{"compound": "BaAlGaSe4", "space_group": "Ama2", "method": "rev-vdW-DF2", "remark": "doubtful: it includes the strain energy of another functional's geometry", "formation energy [eV atom⁻¹]": -1.21}
{"compound": "BaNbNO2", "space_group": "P4mm", "method": "PBEsol", "formation energy [eV atom⁻¹]": -2.35}
{"compound": "ZrTi3N4O2", "space_group": "Amm2", "method": "MACE-MPA-0 (machine-learned potential)", "formation energy [eV atom⁻¹]": -2.05}
{"compound": "Ca3La3AsP2S3", "space_group": "Cm", "method": "PET-MAD-S 1.6 (machine-learned potential)", "formation energy [eV atom⁻¹]": -2.08}